{"formula": "a-In-Zn-O (cation ratio In:Zn = 1:1)", "case": "Zn atom (bonded to 4 O; 3.62 Å from the defect) at an O vacancy holding two H (charge +2; as one H on metal and a hydroxyl; the missing O was bonded to 3 In and 1 Zn; nearest metals Zn at 1.8 Å, In at 2.2 Å, In at 2.3 Å, In at 2.8 Å and In at 3.0 Å)", "xc": "DFT (r2SCAN)", "remark": "not checked against measurements; a learned potential made the glass; without the cell's charged background, about 0.2 eV higher per unit of positive charge; with the core hole its sign may differ", "initial-state Zn 1s core-level binding energy shift relative to the Zn average in the defect-free film [eV]": 0.38, "initial-state zinc 1s core-electron binding energy minus that of the same atom without the defect [eV]": 0.07}
{"formula": "the reaction Ru(Cp)* → Ru* + (Cp)* on Al-terminated RuAl(100) precovered with 7.4 Al per nm²", "case": "1.07 nm² cell", "xc": "rev-vdW-DF2", "remark": "DFT didn't follow the whole path", "dTS(Ru-C), breaking bond [Å]": 3.10, "ν‡ (magnitude of the imaginary frequency, fixed slab) [cm-1]": 49, "net adsorbate charge at the transition state from Bader analysis [e]": -3.40, "ZPVE correction to the forward barrier height [eV]": -0.07}
{"formula": "a bilayer of BiTeBr (Te-Bi-Br from the bottom) on BiTeBr (Br-Bi-Te from the bottom) sliding from AcB CaB to AcB AbC stacking", "case": "sites lettered from the bottom, anions in capitals", "xc": "rev-vdW-DF2", "remark": "not checked against measurements; sensitive to the choice of valence shells", "Eb [meV/Å²]": 17.18, "barrier height along the sliding path [meV per unit cell]": 26.43, "sliding energy barrier per unit area [meV/Å²]": 1.667, "interlayer shear strength [MPa]": 345}
{"formula": "breaking of the Si-O bond in a cluster model of SiO₂, SiF₃-OSiH₃, on reaction with H₃PO₄ in the aqueous phase", "case": "1 further explicit water, etchant at 1 mol/L, associative path", "xc": "PBE0-D3(BJ)/SMD//B3LYP-D4", "remark": "this method missed its lab check", "Gibbs free energy barrier at 25 °C (largest rise from the reactants or any preceding minimum) [kJ/mol]": 62.7, "lg(k/s⁻¹) per bond from Eyring theory at 25 °C and c(etchant) = 1 mol/L": 1.8}
{"formula": "cubic Sc₂O₃", "case": "diffusion of interstitial H, path: the lowest for long-range travel, charge -1", "xc": "DFT (r2SCAN)", "remark": "a rival form or path lies close; not checked against measurements", "lowest principal value of the elastic dipole difference, saddle point minus orientation-averaged ground state (positive = expansive) [eV]": -2.3, "intermediate principal value of the saddle-point elastic dipole tensor relative to the orientation-averaged ground state (positive = expansive) [eV]": -0.6, "largest principal value of the saddle-point elastic dipole tensor relative to the orientationally averaged ground-state dipole tensor (positive for lattice expansion) [eV]": 7.6}
{"formula": "substitutional Be on the Ta site in amorphous Ta₅₀N₃₂O₁₈", "case": "arithmetic mean over sites", "xc": "PBEsol on r2SCAN geometries", "remark": "not checked against measurements; a learned potential made the glass", "substitutional defect formation energy (bulk Be and bulk Ta reservoirs) [eV]": 0.40}
{"formula": "α-quartz SiO2(10-10) with 7.6 vicinal silanols per nm², after adsorbing 1.5 HF per nm²", "case": "1.31 nm² surface cell", "xc": "r2SCAN+rVV10", "vacuum-level shift ΔE_vac from the unmodified surface, with the slab-interior potential as reference [eV]": 0.03}
{"formula": "one Cs atom on free-standing monolayer 1H-WSe2 with a vacancy of one W and all its six Se neighbours", "xc": "rev-vdW-DF2 on r2SCAN+rVV10 geometries", "remark": "the same calculation in r2SCAN+rVV10 missed its lab check; the empty opening is metastable", "adsorption energy at the most stable site, relative to the isolated atom (positive = bound) [eV]": 3.43, "saddle-point energy for permeation relative to the free atom [eV]": -2.32, "ΔE_min (ref. adatom on pristine sheet) [eV]": -2.31, "energy at the through-sheet saddle point with respect to an adatom on the defect-free sheet [eV]": -1.20}